r2SCAN gives Co<sub>4</sub>Ir<sub>5</sub> in I4/mmm a N(E<sub>F</sub>) with SOC of 1.05 per eV per atom and an atomization energy per atom with SOC of 5.53 eV per atom.